DFT results

[DFT-r2SCAN] Pd₃Zn₃Al (R3̄m): Pd–Al nearest-neighbor distance = 2.59 angstrom, Pd–Zn nearest-neighbor distance = 2.59 angstrom
[DFT-r2SCAN] NiPtCu₂ (C2/m): closest Cu–Cu contact distance = 2.50 angstrom, Ni–Cu nearest-neighbor distance = 2.54 angstrom, Ni–Pt nearest-neighbor distance = 2.57 angstrom
[DFT-r2SCAN] ZrCuGa (P6₃/mmc): Zr–Cu nearest-neighbor distance = 2.58 angstrom, closest Ga–Ga contact distance = 2.82 angstrom
[DFT-r2SCAN] VMnSi (P6̄2m): Mn–Si nearest-neighbor distance = 2.32 angstrom, V–Si nearest-neighbor distance = 2.53 angstrom
[DFT-r2SCAN] PdPt₇ (Fm3̄m): Pd–Pt nearest-neighbor distance = 2.78 angstrom, closest Pt–Pt contact distance = 2.78 angstrom
[DFT-r2SCAN] Er₂Ni₂Sn (P4/mbm): closest Ni–Ni contact distance = 2.47 angstrom, Er–Ni nearest-neighbor distance = 2.78 angstrom, Ni–Sn nearest-neighbor distance = 2.89 angstrom
[DFT-r2SCAN] FrClF₃ (I4/mmm): Cl–F nearest-neighbor distance = 1.82 angstrom, Fr–F nearest-neighbor distance = 3.40 angstrom
[DFT-r2SCAN] MoFe₂ Laves phase: closest Fe–Fe contact distance = 2.36 angstrom, Mo–Fe nearest-neighbor distance = 2.79 angstrom
[r2SCAN+rVV10] K₂PbPuS₄ (P2/m): Pu–S nearest-neighbor distance = 2.67 angstrom, Pb–S nearest-neighbor distance = 2.94 angstrom, K–S nearest-neighbor distance = 3.11 angstrom
[DFT-r2SCAN] MgAs₂Se₄ (C2/m): As–Se nearest-neighbor distance = 2.61 angstrom, Mg–Se nearest-neighbor distance = 2.70 angstrom
[DFT-r2SCAN] Mg₃SiO₄F₂ norbergite: Si–O nearest-neighbor distance = 1.61 angstrom, Mg–F nearest-neighbor distance = 1.99 angstrom
[DFT-r2SCAN] HgIn2F2 (I4/mmm): In–F nearest-neighbor distance = 2.43 angstrom, Hg–In nearest-neighbor distance = 3.43 angstrom
[r2SCAN+rVV10] La2MgCoTe (P4/mmm): Mg–Co nearest-neighbor distance = 2.48 angstrom, La–Co nearest-neighbor distance = 2.57 angstrom, La–Te nearest-neighbor distance = 3.57 angstrom
[r2SCAN+rVV10] TlTbSe₂ (R3̄m): Tb–Se nearest-neighbor distance = 2.87 angstrom, Tl–Se nearest-neighbor distance = 3.29 angstrom
[DFT-r2SCAN] Sc₂Re₃Al (P6₃/mmc): closest Re–Re contact distance = 2.55 angstrom, Re–Al nearest-neighbor distance = 2.66 angstrom, Sc–Re nearest-neighbor distance = 3.06 angstrom
[DFT-r2SCAN] K₃ScNp₂O₉ (P3̄m1): Np–O nearest-neighbor distance = 2.01 angstrom, Sc–O nearest-neighbor distance = 2.12 angstrom, K–O nearest-neighbor distance = 2.92 angstrom
[DFT-r2SCAN] BaCdScF₇ (Cmcm): Sc–F nearest-neighbor distance = 2.02 angstrom, Cd–F nearest-neighbor distance = 2.30 angstrom, Ba–F nearest-neighbor distance = 2.76 angstrom
[r2SCAN+rVV10] ordered Mg₀.₄Cd₀.₆Te₀.₂S₀.₈ (I4̄m2): Mg–S nearest-neighbor distance = 2.46 angstrom, Cd–S nearest-neighbor distance = 2.55 angstrom, Cd–Te nearest-neighbor distance = 2.77 angstrom
[DFT-r2SCAN] CoPt₅As (P4/mmm): Pt–As nearest-neighbor distance = 2.53 angstrom, Co–Pt nearest-neighbor distance = 2.76 angstrom, closest Pt–Pt contact distance = 2.76 angstrom
[r2SCAN+rVV10] struvite-type TlMgPO₄·6H₂O: H–O nearest-neighbor distance = 0.98 angstrom, P–O nearest-neighbor distance = 1.53 angstrom, Mg–O nearest-neighbor distance = 2.05 angstrom, Tl–O nearest-neighbor distance = 2.87 angstrom
[r2SCAN+rVV10] KAgBr₆ (P1̄): closest Br–Br contact distance = 2.39 angstrom, Ag–Br nearest-neighbor distance = 2.51 angstrom, K–Br nearest-neighbor distance = 3.21 angstrom
[r2SCAN+rVV10] BaAg₃Se₃ (P6₃/m): Ag–Se nearest-neighbor distance = 2.57 angstrom, Ba–Se nearest-neighbor distance = 3.35 angstrom
[r2SCAN+rVV10] MnTaTe₄ (P2/m): Mn–Te nearest-neighbor distance = 2.73 angstrom, Ta–Te nearest-neighbor distance = 2.78 angstrom
[DFT-r2SCAN] ZrCoPdIn (F4̄3m): Co–In nearest-neighbor distance = 2.80 angstrom, Pd–In nearest-neighbor distance = 2.80 angstrom, Zr–Co nearest-neighbor distance = 2.80 angstrom